DFT results

Task: estimate the DFT (PBEsol) result for tetragonal VTaCu6Te8 (P-4m2).
Answer: formation energy -0.21 eV/atom

Task: estimate the DFT (r2SCAN) result for cubic FeScBa2O6 (Fm-3m) (remark: not the ground state).
Answer: formation energy -2.74 eV/atom